Simulation summary

When Rh(C₂H₅)F₅ on Rh(111) is calculated with rev-vdW-DF2 (remark: this method missed its lab check; some starts fell apart, so it may be short-lived), the formation energy (reference phases: Rh(s), CH₄(g), HF(g), H₂(g)) is 3.25 eV.
We ran HSE06 (relaxed in HSE06) on N on O's site in amorphous In-Zn oxide (In:Zn = 1:1) (at an O site originally bonded to In at 2.08 Å, In at 2.12 Å, In at 2.15 Å, Fermi level at the conduction band minimum, against ½N2 and ½O2) (remark: a learned potential made the glass; not checked against measurements, and a related check on crystals missed; one site in one model; may include the glass's own relaxation; includes a lasting rearrangement of the glass) and found that its ΔE_f (charge +1) is 5.89 eV.
We ran r2SCAN on interstitial O in amorphous InGaZnO4 (at a site where it rests at charge 0 as a peroxide ion, with O bonded to In at 2.16 Å, In at 2.40 Å, and O bonded to Ga at 1.86 Å, In at 2.24 Å, Fermi level at the conduction band minimum, against ½O2) (remark: a learned potential made the glass; not checked against measurements, and a related check on crystals missed; one site in one model; the holes would rather be in the valence band) and found that its ΔE_f (charge 0) is 0.85 eV.
When the Ru adatom on C/Ru(0001) at a precoverage of 3.9 C per nm² (supercell area of 1.02 nm²) is calculated with optB88-vdW//rev-vdW-DF2 (remark: the same calculation in rev-vdW-DF2 missed its lab check on clean surfaces; the search may have missed a lower arrangement of the layer), the formation energy, Ru(s) reference is 1.43 eV and the adsorption energy relative to that on the clean surface (positive = destabilized) is 0.17 eV.
When NH2NH adsorbed on Ir(111) precovered with 7.8 NH per nm² (1.03 nm² cell) is calculated with r²SCAN+rVV10//rev-vdW-DF2 (remark: the same calculation in rev-vdW-DF2 missed its lab check on clean surfaces; the layer rearranges into a higher form than its reference, and a lower one may exist), the formation energy (reference species: NH₃(g), H₂(g)) is 1.56 eV and the adsorption energy relative to that on the clean surface (positive = destabilized) is 1.28 eV.
When substitutional N at the O site in a-InGaZnO with In:Ga:Zn = 2:1:2 (oxygen position formerly bound to zinc (1.97 Å) and indium (2.04, 2.09 Å), electron chemical potential at the CBM, atomic references ½N₂ and ½O₂) is calculated with r2SCAN (remark: a learned potential made the glass; not checked against measurements, and a related check on crystals missed; a single hole may be bound too weakly; one site in one model), the ΔE_f (charge 0) is 4.49 eV.
We ran HSE06 (relaxed in HSE06) on F on O's site in amorphous In-Ga oxide (In:Ga = 3:1) (at an O site originally bonded to In at 2.13 Å, In at 2.21 Å, In at 2.31 Å, In at 2.64 Å, Fermi level at the conduction band minimum, against ½F2 and ½O2) (remark: a learned potential made the glass; not checked against measurements; one site in one model) and found that its ΔE_f (charge +1) is -1.85 eV.
When SiHN(CH3)2 adsorbed on Si-terminated HfSi(210) (axes b < c < a) is calculated with RPBE//rev-vdW-DF2 (remark: the same calculation in rev-vdW-DF2 missed its lab check), the formation energy relative to CH₄(g), NH₃(g), SiH₄(g) and H₂(g) is 1.60 eV.
When AlHCl adsorbed on the Al/Ni termination of NiAl(110) is calculated with RPBE//rev-vdW-DF2 (remark: the same calculation in rev-vdW-DF2 missed its lab check), the formation energy referenced to solid aluminum and HCl gas is -1.70 eV.
We ran RPBE//rev-vdW-DF2 on HCO on Si-terminated Mo₃Si(110) (remark: the same calculation in rev-vdW-DF2 missed its lab check) and found that its formation energy E_f with respect to gaseous CH₄, H₂O and H₂ is 2.18 eV.
We ran HSE06 on an O vacancy near the interface of amorphous Al2O3 on amorphous In3GaZn2O8 (5.2 Å into the amorphous Al2O3 from interface 1, at a site bonded to 4 Al, Fermi level at the VBM of amorphous In3GaZn2O8, against O2 molecules) (remark: one site in one model; a nearby site is lower; a lower state of another sort isn't counted; a lower structure may be missing; not checked against measurements) and found that its ΔE_f, charge state +2 is -0.43 eV.
When CH3CNCH3 adsorbed on Al/Ir-terminated IrAl(110) is calculated with RPBE//rev-vdW-DF2 (remark: the same calculation in rev-vdW-DF2 missed its lab check), the formation energy E_f with respect to gaseous CH₄, NH₃ and H₂ is 3.44 eV.
We ran RPBE//rev-vdW-DF2 on Ti(CH2)(CH3)Cp2 adsorbed on Si/Ti-terminated C54-TiSi2(131) (axes a < b < c) (remark: the same calculation in rev-vdW-DF2 missed its lab check) and found that its reaction energy of formation from solid titanium, gaseous CH₄ and gaseous H₂ is 13.58 eV.
When molecular N₂ at an interstitial site in a-In-Ga-O (In:Ga atomic ratio 1:2) (mean over positions adjacent to cavities, electron chemical potential at the CBM, measured from N₂ gas) is calculated with HSE06 (remark: a learned potential made the glass; not checked against measurements; without dispersion), the ΔE_f (charge 0) is 1.90 eV.
When O adatom on the Mo(321) surface with an initial Si areal density of 16.2 nm⁻² (supercell area of 1.11 nm²) is calculated with optB88-vdW//rev-vdW-DF2 (remark: the same calculation in rev-vdW-DF2 missed its lab check on clean surfaces), the formation energy (reference species: H₂O(g), H₂(g)) is -1.24 eV and the adsorption energy relative to that on the clean surface (positive = destabilized) is 0.64 eV.
We ran RPBE//rev-vdW-DF2 on CH2CH adsorbed on Si-terminated tetragonal MoSi2(112) (remark: the same calculation in rev-vdW-DF2 missed its lab check) and found that its formation energy (reference species: CH₄(g), H₂(g)) is 2.18 eV.